First-principles data

We ran LAK on Y7ScO12 (#6) (remark: doubtful: it includes the strain energy of another functional's geometry) and found that its excess enthalpy over a mechanical mixture of Pnma Sc2O3 and Pnma Y2O3 is 24.19 meV/atom.